Al2Si2Sr [P-3m1, trigonal] | DFT-r2SCAN (remark: doubtful: it includes the strain energy of another functional's geometry) | E_f -0.36 eV/atom
Y2InN3 [P-3m1] | DFT-PBEsol | E_f -1.22 eV/atom